Simulation summary

LAK on r2SCAN geometries gives an In atom (bonded to 6 O at 2.11 to 2.25 Å) in low-density non-crystalline InGaZnO$_{4}$ (mass density 5.53 g/cm³) (melt-quench model no. 7, without defects) (remark: such values missed their lab check, which had only other elements; a learned potential made the glass) a ¹¹⁵In NMR quadrupolar coupling parameter C_Q of -109 MHz.